Relaxed structures from a DFT study of Mg on Si's site at the C core of the basal 30° Shockley partial in SiC (P63mc)

They can include metastable forms and reference structures, such as a clean host or a free molecule. Learned potentials proposed many of the starting structures, and made any amorphous part.

The defect in the dipole's cell (C448MgSi447), relaxed in r2SCAN:
896
Lattice="19.1785 -20.1684 -0.681 18.2296 20.1684 0.7312 0 0 12.3107" pbc="T T T"
Si 20.816 -2.199 0.128
C 15.392 -0.327 0.074
C 17.271 -17.957 0.197
Si 20.841 -17.334 0.206
C 20.895 -5.352 0.239
Si 19.104 -4.728 0.223
C 19.05 -2.833 0.151
C 24.431 -2.799 0.183
Si 15.488 -2.217 0.179
Si 26.207 -2.136 0.197
C 15.554 -15.435 0.287
C 20.891 -15.443 0.257
Si 19.117 -14.81 0.264
C 19.143 -12.914 0.293
C 24.5 -12.918 0.323
Si 15.586 -12.289 0.324
Si 20.928 -12.29 0.295
C 15.593 -10.404 0.323
C 20.933 -10.398 0.304
Si 17.37 -9.772 0.301
Si 22.714 -9.761 0.327
C 12.032 -7.894 0.348
C 17.361 -7.879 0.281
C 22.705 -7.859 0.319
Si 15.582 -7.261 0.293
Si 20.918 -7.243 0.283
C 15.56 -5.374 0.262
Si 13.78 -4.755 0.298
Si 24.472 -4.695 0.278
C 13.735 -2.859 0.254
Si 10.216 -2.352 0.284
C 13.807 -12.905 0.363
C 10.257 -10.394 0.423
C 26.288 -10.397 0.39
Si 12.037 -9.777 0.371
Si 10.25 -7.291 0.408
Si 26.284 -7.208 0.395
C 10.244 -5.415 0.406
C 26.279 -5.296 0.36
Si 28.071 -9.762 0.457
C 28.066 -7.85 0.481
Si 8.468 -4.793 0.492
Si 29.895 -4.696 0.546
C 8.459 -2.901 0.531
C 31.673 -5.347 0.6
C 29.94 -2.799 0.606
C 3.215 -2.85 0.671
Si 4.995 -2.233 0.657
Si 31.753 -2.19 0.693
Mg 8.71 0.257 0.713
C 5.075 -0.339 0.769
C 31.88 -0.296 0.84
Si 3.327 0.309 0.792
Si 35.421 0.321 0.843
Si 30.142 0.345 0.912
C 3.432 2.2 0.89
C 30.203 2.242 1.027
Si 7.092 2.802 0.992
Si 33.741 2.845 0.965
C 7.086 4.708 1.018
Si 5.307 5.346 0.98
C 8.895 2.296 1.085
Si 28.481 2.97 1.142
Si 10.696 5.314 1.141
Si 32.019 5.373 1.07
C 10.692 7.227 1.134
Si 7.112 7.867 1.05
C 28.491 4.826 1.163
Si 26.711 5.418 1.239
C 26.709 7.295 1.23
Si 12.473 7.861 1.212
Si 28.488 7.901 1.17
C 12.466 9.761 1.221
Si 24.925 10.393 1.224
C 24.926 12.273 1.218
C 24.998 2.252 1.315
C 12.497 4.692 1.264
C 23.182 4.751 1.321
Si 16.077 5.352 1.329
Si 21.404 5.371 1.342
C 16.052 7.248 1.286
C 21.384 7.263 1.309
Si 17.828 7.876 1.305
Si 23.153 7.893 1.283
C 17.818 9.765 1.294
C 23.148 9.772 1.264
Si 14.249 10.394 1.265
Si 19.596 10.397 1.293
C 14.253 12.294 1.285
C 19.602 12.29 1.3
Si 12.472 12.927 1.252
Si 17.827 12.915 1.31
Si 23.154 12.898 1.269
C 17.851 14.804 1.342
C 23.167 14.777 1.301
Si 16.08 15.439 1.342
Si 21.406 15.425 1.339
Si 25.073 0.352 1.436
C 14.339 2.194 1.419
C 19.706 2.216 1.425
Si 12.523 2.797 1.363
Si 17.918 2.838 1.424
Si 23.223 2.864 1.37
C 17.865 4.727 1.358
C 16.131 17.334 1.404
Si 17.921 17.963 1.423
C 23.342 -0.297 1.524
Si 19.806 0.321 1.53
C 18.002 19.859 1.503
C 18.057 -0.321 1.567
Si 14.441 0.304 1.582
C 19.932 -17.959 1.729
Si 18.168 -17.328 1.745
C 16.39 -2.845 1.718
C 21.728 -2.822 1.69
Si 18.148 -2.209 1.677
Si 23.5 -2.181 1.687
C 12.629 -0.344 1.658
C 18.217 -15.439 1.798
Si 16.448 -14.806 1.826
Si 21.794 -14.813 1.807
C 21.819 -12.913 1.834
Si 18.253 -12.29 1.836
C 18.26 -10.401 1.839
Si 20.039 -9.767 1.839
C 14.693 -7.88 1.84
C 20.03 -7.871 1.824
Si 18.247 -7.252 1.813
C 18.223 -5.364 1.774
C 23.58 -5.333 1.819
Si 16.44 -4.738 1.783
Si 21.781 -4.717 1.772
C 27.206 -2.719 1.816
Si 12.813 -2.228 1.779
C 16.472 -12.913 1.855
Si 12.925 -12.277 1.912
Si 23.606 -12.289 1.858
C 12.928 -10.399 1.902
C 23.61 -10.392 1.874
Si 14.702 -9.772 1.863
Si 25.394 -9.756 1.919
C 25.387 -7.844 1.924
Si 12.911 -7.267 1.874
Si 23.597 -7.228 1.863
C 12.889 -5.377 1.853
Si 11.107 -4.758 1.927
Si 27.19 -4.652 1.905
C 11.048 -2.818 1.912
Si 9.364 -9.779 1.97
C 9.36 -7.902 1.953
Si 7.586 -7.283 2.016
Si 28.965 -7.22 2.038
C 7.592 -5.407 2.04
C 28.975 -5.314 2.054
Si 5.828 -4.76 2.106
Si 7.626 -2.241 2.145
Si 29.051 -2.158 2.146
Si 32.581 -4.72 2.163
C 5.855 -2.875 2.17
C 32.632 -2.823 2.231
Si 2.344 -2.21 2.224
Si 34.431 -2.2 2.271
C 2.416 -0.315 2.306
Si 0.666 0.319 2.325
Si 5.996 0.285 2.334
Si 27.635 0.55 2.348
C 7.681 -0.417 2.377
C 34.521 -0.305 2.371
Si 32.763 0.33 2.406
Si 4.348 2.825 2.449
C 29.274 -0.292 2.457
C 6.12 2.182 2.474
C 32.846 2.22 2.499
C 4.393 4.719 2.501
Si 31.093 2.861 2.568
C 31.126 4.75 2.615
Si 8.006 5.327 2.58
C 8.008 7.237 2.597
C 27.62 2.368 2.705
Si 9.778 2.786 2.651
C 9.806 4.698 2.67
Si 29.371 5.417 2.694
C 29.378 7.294 2.701
Si 9.794 7.86 2.665
C 9.788 9.765 2.687
Si 25.852 2.917 2.824
C 25.828 4.79 2.797
Si 13.395 5.336 2.806
Si 24.054 5.395 2.844
C 13.375 7.238 2.767
C 24.043 7.279 2.82
Si 15.154 7.869 2.814
Si 20.493 7.882 2.846
Si 25.818 7.9 2.775
C 15.144 9.762 2.81
C 20.485 9.768 2.83
C 25.815 9.773 2.755
Si 11.57 10.399 2.751
Si 16.925 10.395 2.831
Si 22.26 10.397 2.809
C 11.569 12.306 2.776
C 16.931 12.292 2.844
C 22.265 12.284 2.811
Si 15.152 12.918 2.834
Si 20.493 12.911 2.84
C 11.609 2.156 2.904
C 22.356 2.229 2.928
Si 15.24 2.828 2.948
C 15.191 4.717 2.868
C 20.527 4.735 2.892
Si 18.745 5.361 2.889
C 18.721 7.255 2.851
C 15.178 14.81 2.866
C 20.513 14.798 2.873
Si 18.747 15.435 2.891
C 26.053 -0.247 2.989
Si 22.445 0.335 3.043
C 17.037 2.207 2.972
Si 20.577 2.847 2.95
C 18.792 17.329 2.951
C 15.393 -0.332 3.113
C 20.698 -0.311 3.088
Si 17.145 0.312 3.078
C 19.048 -2.833 3.23
Si 15.485 -2.221 3.241
Si 20.813 -2.199 3.208
C 17.271 -17.956 3.275
Si 20.835 -17.33 3.283
C 20.887 -15.439 3.335
Si 19.114 -14.808 3.342
C 15.56 -5.375 3.335
C 20.894 -5.353 3.318
Si 19.103 -4.728 3.302
C 13.732 -2.863 3.306
C 24.447 -2.786 3.26
Si 26.235 -2.117 3.28
Si 11.771 0.272 3.28
C 15.554 -15.434 3.364
C 13.807 -12.904 3.44
C 19.141 -12.912 3.371
C 24.5 -12.918 3.4
Si 15.586 -12.289 3.4
Si 20.926 -12.289 3.373
C 15.593 -10.404 3.397
C 20.932 -10.397 3.382
Si 12.037 -9.777 3.447
Si 17.37 -9.772 3.378
Si 22.714 -9.761 3.406
C 12.033 -7.895 3.425
C 17.361 -7.879 3.357
C 22.705 -7.86 3.397
Si 15.582 -7.261 3.369
Si 20.917 -7.244 3.361
C 26.282 -5.296 3.436
Si 13.779 -4.756 3.369
Si 24.478 -4.688 3.355
C 10.257 -10.392 3.5
C 26.288 -10.396 3.469
Si 28.071 -9.761 3.535
Si 10.252 -7.291 3.475
Si 26.284 -7.208 3.472
C 10.246 -5.419 3.476
C 28.066 -7.85 3.559
Si 8.473 -4.797 3.578
Si 29.893 -4.697 3.629
C 8.47 -2.931 3.645
Si 10.213 -2.309 3.577
C 31.672 -5.347 3.678
C 3.211 -2.849 3.746
C 29.936 -2.801 3.696
Si 4.985 -2.219 3.729
Si 31.748 -2.186 3.778
C 5.037 -0.325 3.834
C 31.861 -0.292 3.937
Si 3.307 0.316 3.86
Si 8.562 0.268 3.866
Si 35.422 0.322 3.922
Si 30.103 0.353 4.007
C 3.422 2.206 3.965
Si 7.037 2.809 4.046
Si 33.741 2.846 4.042
C 10.202 -0.501 4.148
C 8.814 2.152 4.116
C 30.206 2.24 4.111
C 7.083 4.704 4.093
Si 5.301 5.348 4.055
Si 32.02 5.374 4.147
Si 7.111 7.868 4.129
Si 28.475 2.926 4.229
C 28.487 4.801 4.244
Si 10.705 5.325 4.22
C 10.696 7.234 4.218
Si 28.488 7.904 4.248
C 12.507 4.7 4.339
Si 26.713 5.413 4.318
C 26.71 7.292 4.307
Si 12.476 7.864 4.292
C 12.467 9.762 4.299
C 23.149 9.772 4.342
Si 14.25 10.395 4.343
Si 24.925 10.395 4.301
C 24.926 12.276 4.294
Si 12.472 12.927 4.33
Si 23.155 12.903 4.344
C 24.998 2.261 4.389
Si 12.54 2.807 4.427
Si 23.224 2.865 4.445
C 17.865 4.725 4.436
C 23.182 4.752 4.398
Si 16.077 5.351 4.407
Si 21.404 5.372 4.418
C 16.052 7.247 4.364
C 21.384 7.263 4.386
Si 17.827 7.876 4.383
Si 23.154 7.893 4.36
C 17.817 9.765 4.372
Si 19.596 10.397 4.371
C 14.254 12.295 4.363
C 19.602 12.29 4.379
Si 17.826 12.915 4.388
C 17.851 14.804 4.421
C 23.169 14.784 4.375
Si 16.08 15.439 4.42
Si 21.405 15.428 4.415
Si 25.112 0.369 4.497
C 14.36 2.196 4.492
C 19.704 2.215 4.504
Si 17.916 2.836 4.502
C 16.131 17.334 4.482
Si 17.921 17.964 4.501
C 18.039 -0.32 4.644
C 23.362 -0.289 4.584
Si 14.533 0.302 4.647
Si 19.796 0.32 4.608
C 18.001 19.859 4.584
C 12.842 -0.363 4.722
C 19.932 -17.959 4.809
Si 18.168 -17.329 4.824
Si 21.783 -4.716 4.849
C 16.38 -2.842 4.794
C 21.732 -2.819 4.765
Si 18.141 -2.209 4.753
Si 23.505 -2.173 4.759
C 18.216 -15.439 4.876
Si 16.447 -14.805 4.904
Si 21.791 -14.81 4.884
C 16.471 -12.912 4.932
C 21.818 -12.912 4.912
Si 18.253 -12.29 4.914
Si 23.607 -12.292 4.936
C 18.259 -10.401 4.917
Si 14.708 -9.779 4.941
Si 20.039 -9.768 4.918
C 14.705 -7.895 4.918
C 20.029 -7.871 4.902
Si 18.246 -7.253 4.891
Si 23.597 -7.228 4.939
C 12.926 -5.42 4.929
C 18.221 -5.364 4.851
C 23.581 -5.333 4.893
Si 16.435 -4.738 4.86
C 27.197 -2.729 4.898
Si 12.869 -2.258 4.857
Si 12.925 -12.277 4.988
C 12.929 -10.399 4.979
C 23.61 -10.394 4.952
Si 9.365 -9.776 5.047
Si 25.394 -9.756 4.998
C 9.363 -7.896 5.03
C 25.387 -7.844 5.001
Si 12.93 -7.289 4.951
Si 11.152 -4.84 4.999
Si 27.188 -4.655 4.984
C 11.165 -3.009 4.989
Si 7.585 -7.285 5.095
Si 28.964 -7.221 5.116
C 7.586 -5.413 5.118
C 28.973 -5.318 5.133
Si 5.826 -4.759 5.181
Si 32.582 -4.721 5.24
C 5.84 -2.872 5.245
Si 7.598 -2.248 5.196
Si 29.022 -2.146 5.225
C 32.637 -2.826 5.307
Si 2.348 -2.209 5.302
Si 34.433 -2.2 5.348
C 7.608 -0.356 5.337
C 2.422 -0.313 5.393
C 34.528 -0.305 5.447
Si 0.667 0.319 5.408
Si 5.92 0.304 5.39
C 29.162 -0.262 5.518
Si 32.775 0.331 5.475
C 6.099 2.191 5.548
Si 4.333 2.833 5.526
C 32.85 2.221 5.577
Si 31.098 2.863 5.642
C 4.389 4.723 5.578
Si 9.798 2.748 5.701
C 9.802 4.663 5.72
C 31.128 4.751 5.692
Si 8.006 5.316 5.651
C 8.01 7.229 5.673
Si 9.794 7.86 5.743
C 27.591 2.372 5.779
Si 29.373 5.419 5.763
C 13.377 7.236 5.846
C 29.379 7.295 5.775
C 9.787 9.764 5.766
C 25.816 9.775 5.832
Si 11.57 10.398 5.829
C 10.246 -0.516 5.892
Si 25.837 2.927 5.899
C 15.192 4.716 5.95
C 25.822 4.796 5.876
Si 13.397 5.333 5.885
Si 24.051 5.398 5.921
C 18.721 7.255 5.928
C 24.042 7.281 5.897
Si 15.155 7.869 5.892
Si 20.494 7.883 5.923
Si 25.818 7.9 5.851
C 15.144 9.762 5.887
C 20.485 9.768 5.907
Si 16.925 10.395 5.909
Si 22.261 10.398 5.886
C 11.569 12.305 5.854
C 16.931 12.291 5.922
C 22.266 12.287 5.887
Si 15.153 12.917 5.912
Si 20.494 12.912 5.918
C 15.178 14.808 5.944
C 25.947 -0.284 6.046
C 11.642 2.158 5.955
C 22.36 2.229 6.005
Si 15.24 2.826 6.027
Si 20.579 2.846 6.027
C 20.529 4.735 5.969
Si 18.747 5.361 5.966
C 20.515 14.799 5.951
Si 18.748 15.435 5.969
C 18.794 17.33 6.03
Si 22.456 0.335 6.111
Si 27.59 0.553 6.142
C 17.038 2.207 6.054
C 15.399 -0.33 6.223
C 20.706 -0.311 6.16
Si 11.871 0.268 6.178
Si 17.147 0.313 6.175
C 19.05 -2.833 6.304
C 24.43 -2.799 6.339
Si 15.492 -2.219 6.331
Si 20.816 -2.199 6.283
C 17.271 -17.957 6.354
Si 20.837 -17.332 6.362
C 15.554 -15.435 6.443
C 20.889 -15.442 6.413
Si 19.115 -14.809 6.42
C 19.142 -12.913 6.448
C 17.362 -7.88 6.436
Si 15.583 -7.263 6.447
Si 20.918 -7.244 6.439
C 15.563 -5.377 6.416
C 20.895 -5.353 6.394
Si 13.784 -4.759 6.45
Si 19.104 -4.729 6.378
Si 24.472 -4.694 6.433
C 13.744 -2.866 6.404
Si 26.207 -2.136 6.352
C 13.807 -12.905 6.518
C 24.503 -12.926 6.477
Si 15.586 -12.29 6.48
Si 20.927 -12.29 6.452
C 15.593 -10.405 6.477
C 20.932 -10.398 6.461
C 26.288 -10.4 6.547
Si 12.037 -9.779 6.525
Si 17.37 -9.773 6.456
Si 22.714 -9.762 6.483
C 12.034 -7.897 6.503
C 22.705 -7.86 6.475
C 26.279 -5.296 6.516
Si 10.249 -2.325 6.464
C 10.258 -10.395 6.577
Si 28.07 -9.762 6.613
C 28.065 -7.85 6.637
Si 10.252 -7.294 6.561
Si 26.284 -7.208 6.551
C 10.249 -5.423 6.558
Si 8.478 -4.794 6.64
Si 29.895 -4.696 6.702
C 8.488 -2.916 6.679
C 31.673 -5.348 6.756
C 3.217 -2.847 6.827
C 29.939 -2.799 6.761
Si 4.995 -2.224 6.81
Si 31.753 -2.19 6.849
Si 8.673 0.252 6.752
C 5.068 -0.33 6.926
Si 3.323 0.312 6.949
C 31.88 -0.296 6.996
Si 35.42 0.322 7.002
C 3.426 2.202 7.046
Si 30.142 0.345 7.068
Si 7.055 2.787 7.112
Si 33.741 2.845 7.121
Si 5.307 5.338 7.131
C 8.856 2.117 7.166
C 30.203 2.243 7.182
C 7.094 4.686 7.167
Si 32.019 5.373 7.225
Si 7.113 7.863 7.206
Si 28.481 2.97 7.298
C 28.491 4.826 7.318
Si 10.699 5.301 7.291
C 10.692 7.217 7.29
Si 28.488 7.901 7.325
C 12.501 4.689 7.418
Si 26.711 5.418 7.395
C 16.054 7.248 7.442
C 26.709 7.295 7.385
Si 12.473 7.858 7.368
Si 23.153 7.893 7.438
C 12.465 9.758 7.376
C 17.818 9.765 7.449
C 23.148 9.771 7.419
Si 14.249 10.393 7.42
Si 19.596 10.397 7.448
Si 24.925 10.392 7.379
C 14.253 12.293 7.441
C 24.926 12.272 7.371
Si 12.472 12.926 7.407
Si 23.156 12.903 7.422
C 24.998 2.252 7.47
Si 12.53 2.793 7.503
Si 23.223 2.864 7.526
C 17.867 4.726 7.513
C 23.182 4.751 7.476
Si 16.079 5.352 7.484
Si 21.404 5.371 7.497
C 21.383 7.262 7.464
Si 17.828 7.876 7.461
C 19.602 12.29 7.456
Si 17.826 12.915 7.466
C 17.851 14.804 7.498
C 23.171 14.786 7.454
Si 16.08 15.439 7.498
Si 21.407 15.428 7.494
Si 25.072 0.352 7.591
C 14.347 2.192 7.572
C 19.707 2.216 7.581
Si 17.92 2.838 7.579
C 16.13 17.334 7.561
Si 17.92 17.964 7.579
C 18.06 -0.321 7.72
C 23.341 -0.297 7.679
Si 14.464 0.3 7.734
Si 19.807 0.321 7.685
C 18 19.859 7.665
C 21.728 -2.822 7.846
Si 18.15 -2.21 7.831
Si 23.499 -2.181 7.842
C 12.684 -0.357 7.809
C 19.936 -17.96 7.888
Si 18.17 -17.329 7.902
C 18.225 -5.365 7.929
Si 16.442 -4.74 7.937
Si 21.781 -4.717 7.928
C 16.393 -2.846 7.872
Si 12.836 -2.241 7.933
C 18.218 -15.44 7.954
Si 16.449 -14.806 7.982
Si 21.797 -14.817 7.961
C 16.473 -12.914 8.01
C 21.821 -12.917 7.989
Si 18.254 -12.291 7.992
Si 23.609 -12.295 8.014
C 18.261 -10.402 7.995
C 23.61 -10.396 8.029
Si 14.704 -9.775 8.019
Si 20.039 -9.768 7.995
C 14.697 -7.884 7.996
C 20.03 -7.872 7.979
Si 12.916 -7.274 8.029
Si 18.248 -7.253 7.968
Si 23.597 -7.229 8.018
C 12.899 -5.388 8.007
C 23.58 -5.333 7.974
C 27.206 -2.719 7.972
Si 12.925 -12.278 8.067
C 12.929 -10.401 8.057
Si 9.364 -9.782 8.124
Si 25.394 -9.757 8.075
C 9.362 -7.907 8.107
C 25.387 -7.845 8.079
Si 11.12 -4.777 8.073
Si 27.19 -4.652 8.061
C 11.081 -2.858 8.061
Si 7.587 -7.288 8.168
Si 28.965 -7.22 8.193
C 7.595 -5.416 8.187
C 28.975 -5.314 8.209
Si 5.837 -4.76 8.257
Si 32.581 -4.72 8.319
C 5.876 -2.865 8.319
Si 7.665 -2.271 8.257
Si 29.051 -2.158 8.301
C 7.832 -0.377 8.337
C 32.631 -2.823 8.387
Si 2.347 -2.211 8.378
Si 34.43 -2.2 8.427
Si 6.035 0.283 8.445
C 2.426 -0.316 8.468
C 34.52 -0.305 8.528
Si 0.669 0.319 8.486
Si 27.635 0.55 8.503
C 29.274 -0.292 8.612
Si 32.762 0.33 8.562
C 6.135 2.169 8.622
Si 4.352 2.817 8.601
C 32.846 2.22 8.655
Si 31.093 2.861 8.723
C 4.4 4.71 8.655
Si 8.005 5.308 8.731
Si 9.79 2.728 8.795
C 9.797 4.647 8.797
C 31.126 4.749 8.77
Si 29.371 5.417 8.849
C 8.01 7.223 8.751
Si 9.794 7.856 8.817
C 9.786 9.762 8.841
C 27.62 2.368 8.861
C 13.377 7.235 8.921
C 29.378 7.293 8.856
Si 25.818 7.899 8.93
C 25.815 9.772 8.91
Si 11.569 10.397 8.906
C 11.569 12.305 8.931
C 11.621 2.137 9.044
Si 25.852 2.917 8.979
C 15.194 4.716 9.023
C 20.527 4.735 9.048
C 25.828 4.789 8.952
Si 13.398 5.334 8.958
Si 18.746 5.361 9.045
Si 24.054 5.394 8.999
C 18.721 7.255 9.006
C 24.043 7.279 8.975
Si 15.155 7.869 8.969
Si 20.493 7.882 9.001
C 15.144 9.761 8.965
C 20.485 9.768 8.985
Si 16.925 10.395 8.986
Si 22.261 10.397 8.963
C 16.931 12.291 9
C 22.265 12.285 8.963
Si 15.152 12.917 8.989
Si 20.493 12.911 8.994
C 15.177 14.809 9.021
C 20.514 14.798 9.027
Si 18.747 15.435 9.046
C 26.053 -0.247 9.145
C 17.04 2.207 9.127
C 22.356 2.229 9.084
Si 15.243 2.828 9.1
Si 20.577 2.847 9.106
C 18.794 17.329 9.107
C 20.698 -0.311 9.244
Si 17.155 0.312 9.235
Si 22.445 0.335 9.199
C 15.409 -0.334 9.271
C 17.272 -17.957 9.431
Si 20.845 -17.335 9.44
C 19.048 -2.833 9.386
C 24.447 -2.786 9.415
Si 15.495 -2.222 9.398
Si 20.813 -2.199 9.364
Si 26.235 -2.117 9.436
Si 11.829 0.256 9.384
C 15.555 -15.435 9.52
C 20.893 -15.445 9.49
Si 19.118 -14.811 9.498
C 19.143 -12.915 9.526
Si 20.928 -12.291 9.529
C 20.933 -10.399 9.538
Si 17.37 -9.773 9.533
C 17.363 -7.88 9.513
Si 15.584 -7.264 9.525
Si 20.918 -7.244 9.517
C 15.564 -5.378 9.492
C 20.894 -5.353 9.474
Si 13.785 -4.763 9.524
Si 19.104 -4.729 9.458
Si 24.478 -4.688 9.51
C 13.746 -2.87 9.464
C 13.808 -12.905 9.595
C 24.503 -12.926 9.556
Si 15.587 -12.29 9.556
C 15.594 -10.406 9.553
C 26.288 -10.4 9.623
Si 12.038 -9.78 9.602
Si 22.714 -9.763 9.56
C 12.036 -7.9 9.58
C 22.704 -7.861 9.552
Si 10.255 -7.301 9.63
Si 26.284 -7.208 9.627
C 10.253 -5.432 9.629
C 26.282 -5.297 9.591
C 10.257 -10.393 9.656
Si 28.07 -9.763 9.689
C 28.066 -7.851 9.713
Si 8.478 -4.82 9.721
Si 10.237 -2.363 9.679
C 31.672 -5.348 9.834
Si 29.893 -4.697 9.784
C 8.485 -2.957 9.77
C 3.218 -2.849 9.897
C 29.935 -2.801 9.851
Si 5 -2.235 9.877
Si 31.748 -2.186 9.933
C 5.102 -0.339 9.967
Si 8.63 0.242 9.961
Si 3.336 0.312 10.014
C 31.86 -0.292 10.092
Si 35.423 0.321 10.078
C 3.442 2.198 10.124
C 10.273 -0.551 10.192
Si 30.102 0.353 10.163
Si 7.054 2.789 10.204
Si 33.741 2.846 10.198
C 7.092 4.687 10.249
Si 5.308 5.338 10.212
C 8.834 2.117 10.271
C 30.205 2.24 10.266
Si 32.02 5.373 10.302
Si 7.113 7.863 10.283
Si 28.475 2.926 10.384
C 28.487 4.801 10.399
Si 10.704 5.311 10.362
C 10.694 7.224 10.361
Si 12.474 7.859 10.443
Si 28.488 7.903 10.403
C 24.928 12.274 10.449
C 24.998 2.261 10.544
C 12.506 4.694 10.488
Si 26.713 5.413 10.473
C 16.052 7.247 10.52
C 21.384 7.263 10.542
C 26.71 7.292 10.463
Si 17.827 7.876 10.539
Si 23.153 7.893 10.516
C 12.466 9.759 10.454
C 17.817 9.765 10.527
C 23.149 9.772 10.496
Si 14.249 10.393 10.498
Si 19.596 10.397 10.526
Si 24.926 10.393 10.456
C 14.253 12.294 10.518
C 19.602 12.29 10.533
Si 12.472 12.926 10.485
Si 17.826 12.914 10.543
Si 23.156 12.899 10.496
C 23.17 14.781 10.524
C 14.361 2.196 10.645
Si 12.54 2.804 10.574
Si 23.224 2.865 10.601
C 17.864 4.725 10.592
C 23.182 4.752 10.553
Si 16.076 5.35 10.562
Si 21.404 5.372 10.574
C 17.851 14.804 10.576
Si 16.08 15.439 10.575
Si 21.407 15.426 10.569
C 16.132 17.334 10.637
C 23.362 -0.289 10.74
Si 25.112 0.37 10.652
C 19.704 2.215 10.66
Si 17.916 2.836 10.658
Si 17.922 17.963 10.656
C 18.003 19.858 10.74
C 18.041 -0.319 10.804
Si 14.551 0.306 10.801
Si 19.797 0.32 10.765
C 21.732 -2.819 10.921
Si 18.142 -2.208 10.911
Si 23.505 -2.173 10.915
C 12.86 -0.362 10.863
C 19.938 -17.962 10.963
Si 18.171 -17.331 10.979
C 18.219 -15.441 11.031
Si 21.797 -14.816 11.04
Si 18.246 -7.253 11.046
C 18.221 -5.364 11.008
C 23.581 -5.333 11.048
Si 16.436 -4.738 11.017
Si 21.783 -4.716 11.004
C 16.381 -2.842 10.954
Si 12.878 -2.262 11.008
Si 16.449 -14.806 11.059
C 16.472 -12.913 11.088
C 21.82 -12.916 11.067
Si 12.925 -12.277 11.144
Si 18.254 -12.291 11.069
Si 23.608 -12.292 11.091
C 12.929 -10.399 11.136
C 18.26 -10.402 11.073
C 23.61 -10.394 11.106
Si 14.709 -9.78 11.097
Si 20.039 -9.768 11.073
C 14.707 -7.896 11.074
C 20.029 -7.871 11.057
Si 12.932 -7.293 11.107
Si 23.597 -7.229 11.094
C 12.93 -5.424 11.086
Si 27.188 -4.656 11.139
C 11.17 -3.023 11.129
C 27.197 -2.729 11.053
Si 9.366 -9.777 11.203
Si 25.394 -9.756 11.152
C 9.364 -7.897 11.187
C 25.387 -7.844 11.156
Si 11.155 -4.857 11.156
Si 7.586 -7.288 11.251
Si 28.964 -7.222 11.271
C 7.587 -5.415 11.272
C 28.972 -5.318 11.288
Si 5.817 -4.779 11.338
Si 7.59 -2.318 11.309
C 7.585 -0.481 11.281
Si 32.582 -4.721 11.395
C 5.828 -2.902 11.398
Si 29.022 -2.146 11.38
C 32.637 -2.826 11.462
Si 2.353 -2.212 11.455
Si 34.433 -2.2 11.503
C 2.439 -0.317 11.539
C 34.527 -0.306 11.602
Si 0.676 0.317 11.559
Si 5.96 0.298 11.573
Si 32.774 0.331 11.63
C 29.162 -0.262 11.673
C 6.138 2.176 11.718
C 32.85 2.221 11.732
Si 4.356 2.824 11.69
C 4.398 4.715 11.735
C 10.358 -0.612 11.757
Si 31.097 2.863 11.797
C 31.128 4.751 11.847
Si 8.008 5.317 11.812
C 8.009 7.23 11.828
C 27.591 2.372 11.934
Si 9.798 2.766 11.899
C 9.809 4.682 11.864
Si 29.373 5.419 11.918
C 29.378 7.295 11.931
Si 9.795 7.856 11.894
C 9.787 9.762 11.918
C 25.822 4.796 12.032
Si 13.392 5.331 12.04
C 13.374 7.234 12
Si 15.153 7.868 12.047
Si 25.818 7.9 12.007
C 15.144 9.761 12.043
C 25.816 9.775 11.988
Si 11.57 10.398 11.983
Si 22.261 10.397 12.041
C 11.569 12.305 12.009
C 22.266 12.285 12.041
C 11.642 2.171 12.109
Si 25.837 2.927 12.054
C 15.189 4.716 12.105
C 20.528 4.735 12.125
Si 18.746 5.361 12.122
Si 24.051 5.398 12.077
C 18.721 7.255 12.084
C 24.042 7.282 12.053
Si 20.493 7.882 12.079
C 20.485 9.768 12.063
Si 16.925 10.394 12.064
C 16.931 12.291 12.077
Si 15.153 12.917 12.067
Si 20.494 12.911 12.072
C 15.178 14.808 12.098
C 20.516 14.798 12.104
Si 18.749 15.435 12.124
C 25.947 -0.284 12.201
C 17.035 2.208 12.21
C 22.36 2.229 12.161
Si 15.236 2.828 12.184
Si 20.579 2.847 12.183
C 18.797 17.33 12.184
C 20.706 -0.311 12.317
Si 11.88 0.3 12.308
Si 17.145 0.313 12.335
Si 22.457 0.335 12.267
Si 27.59 0.553 12.297
